Simulation summary

Compound	Symmetry	Theory	Remark	MgZr3–CdZr3 mixing energy (I4/mmm endmembers as reference) [meV per atom]
intermetallic MgCdZr6	Cmmm	LAK	doubtful: it includes the strain energy of another functional's geometry	2.112